DFT results

| crystal | system | functional | remark | result |
|---|---|---|---|---|
| amorphous InGaZnO4 with 6.9 OH per nm² | O atom (in C2H7GaNO; bonded to H and Ga; accepting an H bond from O) of the adsorbed product of the step O-Ga(NMe2)2* + H2O → O-Ga(NMe2)(OH)* + HNMe2 (earlier: Ga(NMe2)3 monomer binds at O-H and loses NMe2 as HNMe2), coverage 0.86 per nm² | r2SCAN ΔSCF on r2SCAN+rVV10 geometries | its lab check passed, but had no case like this; one small patch, and a learned potential made the glass; the surface is metastable, as it has a lower form; the product may have lower forms | core-level O 1s binding energy (from the vacuum level of the adsorbate-free surface, calibrated to one measured line) 536.83 eV; core-level O 1s binding-energy shift (relative to the substrate's own line) 2.28 eV; initial-state part of the O 1s shift (relative to the substrate's own line) 0.68 eV; final-state (screening) part of the O 1s shift (relative to the substrate's own line) 1.60 eV |
| a-SiO₂ (4.1 OH/nm²) | surface O atom (bonded to Si, and to Sb of the adsorbate; 0.4 Å below the adsorbate-free surface's top heavy atom; one of 2 alike) beside the adsorbed product of the step O-H* + O-SbCl2* → (O)2SbCl* + HCl (earlier: SbCl3 binds at O-H and loses Cl as HCl), coverage 0.69 per nm² | HSE06 ΔSCF on r2SCAN+rVV10 geometries | its lab check passed, but had no case like this; one small patch, and a learned potential made the glass; the surface is metastable, as it has a lower form; the product may have lower forms; less sure, as electrons probably drifted into a level that the hole pulls down | core-level O 1s binding energy (from the vacuum level of the adsorbate-free surface, calibrated to one measured line) 537.40 eV; core-level O 1s binding-energy shift (relative to the substrate's own line) -0.77 eV |
| hydroxylated α-Al₂O₃(0001) surface with 15.3 bridging OH groups per nm² | O atom (in C4H10AlO3; bonded to H, O and Al; donating an H bond to O) of the adsorbed product of the step O-AlEt2* + O3 → O-AlEt(CH2CH2-OOOH)* (earlier: AlEt3 monomer binds at O-H and loses Et as C2H6), coverage 0.73 per nm² | PBEsol ΔSCF on r2SCAN+rVV10 geometries | its lab check passed, but had no case like this; the product may have lower forms; less sure, as electrons probably drifted into a level that the hole pulls down | core-level O 1s binding energy (from the vacuum level of the adsorbate-free surface, calibrated to one measured line) 537.65 eV; core-level O 1s binding-energy shift (relative to the substrate's own line) 3.31 eV |
| adsorbate-free Ir(111) | O atom (in O3Ru; bonded to Ru) of the adsorbed product of the step RuO4 → RuO3* + O*, coverage 0.98 per nm² | PBEsol ΔSCF on r2SCAN+rVV10 geometries | its lab check passed, but had no case like this; the product may have lower forms | core-level O 1s binding energy (from the Fermi level, calibrated to one measured line) 529.56 eV |
| hydroxylated wurtzite ZnO(0001), with 5.6 bridging OH per nm² | surface O atom (bonded to H and Zn, and to Sn of the adsorbate; donating an H bond to O; 0.6 Å above the adsorbate-free surface's top heavy atom) beside the adsorbed product of the step O-H* + Sn(iPr)(NMe2)3 → O-Sn(iPr)(NMe2)2* + HNMe2, coverage 0.92 per nm² | HSE06 ΔSCF on r2SCAN+rVV10 geometries | its lab check passed, but had no case like this; the slab has an unscreened polarization field; the slab's own field lowers the top's lines by roughly 0.2 eV against the substrate's; the product may have lower forms | core-level O 1s binding energy (from the vacuum level of the adsorbate-free surface, calibrated to one measured line) 534.74 eV; core-level O 1s binding-energy shift (relative to the substrate's own line) 1.63 eV |
| hydroxylated hexagonal La₂O₃(0001) (10.0 OH/nm²) | O atom (in CHO2; bonded to C; accepting an H bond from O) of reacted HCOOH (split into CHO2 (on La) and H (on O)), coverage 0.83 per nm² | r2SCAN ΔSCF on r2SCAN+rVV10 geometries | its lab check passed, but had no case like this; one of several forms of this termination; the surface is metastable, as it has a lower form; other products may be lower; a little less sure, as it converged slowly | core-level O 1s binding energy (from the vacuum level of the adsorbate-free surface, calibrated to one measured line) 535.15 eV |
| clean anatase-TiO₂(101) slab | surface O atom (bonded to 3 Ti, and to Ti of the adsorbate; 0.5 Å below the adsorbate-free surface's top heavy atom) beside the adsorbed product of the step Ti(OiPr)4 → Ti(OiPr)3* + OiPr*, coverage 0.86 per nm² | PBEsol ΔSCF on r2SCAN+rVV10 geometries | its lab check passed, but had no case like this; the product may have lower forms | core-level O 1s binding energy (from the vacuum level of the adsorbate-free surface, calibrated to one measured line) 536.06 eV; core-level O 1s binding-energy shift (relative to the substrate's own line) 0.39 eV |
| HfO₂/SiO₂ bilayer on (001)-oriented Si₀.₅Ge₀.₅ epitaxially strained to the Si lattice | mean line of the regular O atoms inside the amorphous HfO2 in a stack | PBEsol ΔSCF on HSE06 geometries | one small model of the interface; the alloy is an ordered stand-in; includes this model's interface dipole | core-level O 1s binding energy (from the valence band maximum of Si0.5Ge0.5, calibrated to one measured line) 531.54 eV |
| hydroxyl-covered monoclinic HfO₂(-111) with OH densities of 2.3 nm⁻² (terminal) and 2.3 nm⁻² (bridging) | surface O atom (bonded to H and Hf, and to B of the adsorbate; 0.1 Å above the adsorbate-free surface's top heavy atom) beside intact adsorbed BMe3, coverage 0.76 per nm² | r2SCAN ΔSCF on r2SCAN+rVV10 geometries | its lab check passed, but had no case like this | core-level O 1s binding energy (from the vacuum level of the adsorbate-free surface, calibrated to one measured line) 536.82 eV; core-level O 1s binding-energy shift (relative to the substrate's own line) 1.62 eV; initial-state part of the O 1s shift (relative to the substrate's own line) 0.56 eV; final-state (screening) part of the O 1s shift (relative to the substrate's own line) 1.06 eV |
| hydroxylated cubic bixbyite In₂O₃(111) (3.4 bridging OH/nm²) | surface O atom (bonded to H and In, and to Si of the adsorbate; 0.8 Å above the adsorbate-free surface's top heavy atom) beside the adsorbed product of the step O-H* + Si2Cl6 → O-Si(SiCl3)Cl2* + HCl (SiCl3 = trichlorosilyl), coverage 0.56 per nm² | r2SCAN ΔSCF on r2SCAN+rVV10 geometries | its lab check passed, but had no case like this; the product may have lower forms | core-level O 1s binding energy (from the vacuum level of the adsorbate-free surface, calibrated to one measured line) 536.44 eV; core-level O 1s binding-energy shift (relative to the substrate's own line) 2.57 eV; initial-state part of the O 1s shift (relative to the substrate's own line) 1.23 eV; final-state (screening) part of the O 1s shift (relative to the substrate's own line) 1.34 eV |
| amorphous HfO2 between TaN(001) electrodes with 4.8 more O per nm² | added O atom (bonded to 1 Ta at 2.02 Å and 2 Hf at 2.12 Å; 1.9 Å into the amorphous HfO2 from the electrode's outer plane) at interstitial O (1.9 Å into the amorphous HfO2 from the electrode's outer plane) in a stack | LAK ΔSCF on r2SCAN geometries | atoms' shifts narrowly missed their lab check; one small model of the interface; the stack has a lower, rebuilt form; includes a wider rearrangement of the stack; the oxide's binding energies are probably too high | core-level O 1s binding energy (from the Fermi level, calibrated to one measured line) 530.04 eV |
| bare AlN(10-10) | O atom (bonded to C, and to Al of the surface; O-C 1.33 Å, O-surface Al 1.77 Å; one of 2 alike) of intact adsorbed Mo(CO)6, coverage 1.08 per nm² | PBEsol ΔSCF on r2SCAN+rVV10 geometries | its lab check passed, but had no case like this; a bond of the surface opens | core-level O 1s binding energy (from the vacuum level of the adsorbate-free surface, calibrated to one measured line) 536.11 eV |
| OH/H-terminated Si(100)-(2×1) (one of each per dimer, all OH on the same side of the dimer row) | surface O atom (bonded to Si, and to Al of the adsorbate; 0.1 Å below the adsorbate-free surface's top heavy atom) beside reacted Al(NMe2)3 (turned into C6H19AlN3 (with H from the slab, on O)), coverage 0.85 per nm² | PBEsol ΔSCF on r2SCAN+rVV10 geometries | its lab check passed, but had no case like this; the surface is metastable, as it has a lower form; other products may be lower | core-level O 1s binding energy (from the vacuum level of the adsorbate-free surface, calibrated to one measured line) 535.02 eV |
| bare Cu(111) | O atom (bonded to C and Sn, and to 2 Cu of the surface) of intact adsorbed Sn(OMe)4, coverage 1.14 per nm² | r2SCAN ΔSCF on r2SCAN+rVV10 geometries | its lab check passed, but had no case like this; partly dissociated, with a bond stretched by over 18% | core-level O 1s binding energy (from the Fermi level, calibrated to one measured line) 530.59 eV |
| W(110)-(2×1) with 0.5 ML of O in threefold hollow sites | surface O atom (bonded to 2 W, and to Mo of the adsorbate; 0.4 Å above the adsorbate-free surface's top heavy atom) beside reacted MoF6 (split into F5Mo (on O and W) and F (on W)), coverage 0.88 per nm² | PBEsol ΔSCF on r2SCAN+rVV10 geometries | its lab check passed, but had no case like this; other products may be lower | core-level O 1s binding energy (from the Fermi level, calibrated to one measured line) 531.22 eV |
| ZrO₂(001) (monoclinic, hydroxylated, bridging OH at 7.5 nm⁻²) | surface O atom (bonded to H and 2 Zr, and to Hf of the adsorbate; 0.2 Å above the adsorbate-free surface's top heavy atom) beside the adsorbed product of the step O-Hf(NMe2)3* + H2O → O-Hf(NMe2)2(OH)* + HNMe2 (earlier: Hf(NMe2)4 binds at O-H and loses NMe2 as HNMe2), coverage 0.93 per nm² | r2SCAN ΔSCF on r2SCAN+rVV10 geometries | its lab check passed, but had no case like this; the product may have lower forms | core-level O 1s binding energy (from the vacuum level of the adsorbate-free surface, calibrated to one measured line) 536.94 eV; core-level O 1s binding-energy shift (relative to the substrate's own line) 1.92 eV; initial-state part of the O 1s shift (relative to the substrate's own line) 0.87 eV; final-state (screening) part of the O 1s shift (relative to the substrate's own line) 1.05 eV |
| Si₃N₄(0001) (β phase, OH: 6.0 nm⁻², NH: 6.0 nm⁻²) | surface O atom (bonded to Si, and to Al of the adsorbate; accepting 2 H bonds from N; 0.1 Å below the adsorbate-free surface's top heavy atom) beside intact adsorbed AlCl3, coverage 0.67 per nm² | r2SCAN ΔSCF on r2SCAN+rVV10 geometries | its lab check passed, but had no case like this; the surface is metastable, as it has a lower form; a bond of the surface opens | core-level O 1s binding energy (from the vacuum level of the adsorbate-free surface, calibrated to one measured line) 536.87 eV |
| monoclinic HfO₂(010) film contacted on both sides by W(110) | added O atom (bonded to 5 W at 1.93 to 2.31 Å; 2.5 Å into the electrode from the electrode's outer plane) at interstitial O (2.5 Å into the electrode from the electrode's outer plane) in a stack | r2SCAN ΔSCF | atoms' shifts narrowly missed their lab check; one small model of the interface | core-level O 1s binding energy (from the Fermi level, calibrated to one measured line) 532.22 eV |
| metal-insulator-metal stack (monoclinic HfO₂(010), Mo(110) electrodes, O excess of 5.6 atoms/nm²) | added O atom (bonded to 1 Hf at 1.98 Å and 2 Mo at 2.00 to 2.06 Å; 1.5 Å outside the electrode's outer plane) at interstitial O (1.5 Å outside the electrode's outer plane) in a stack | LAK ΔSCF on r2SCAN geometries | atoms' shifts narrowly missed their lab check; one small model of the interface; the oxide's binding energies are probably too high | core-level O 1s binding energy (from the Fermi level, calibrated to one measured line) 530.02 eV |